CrTaC2 [P4/mmm], (110) surface, 10.8 Å film by r2SCAN+SOC (remark: doubtful) => work function 4.08 eV